DD-RSH-CAM run on tetragonal perovskite BaO3Ti, K_i center (remark: the perfect host is probably unstable at 0 K) finished: closest potassium–oxygen distance, charge state +1 = 2.25 angstrom, closest potassium–oxygen distance, charge state 0 = 2.23 angstrom
HSE run on inverse spinel O4SnZn2 (P4122), K_Sn center (remark: this charge state isn't settled) finished: closest potassium–oxygen distance, charge state 0 = 2.44 angstrom, K dopant offset from the lattice site at q = 0 = 1.57 angstrom, closest potassium–oxygen distance, charge state -1 = 2.36 angstrom, K dopant offset from the lattice site at q = -1 = 0.25 angstrom, closest potassium–oxygen distance, charge state -2 = 2.36 angstrom, K dopant offset from the lattice site at q = -2 = 0.22 angstrom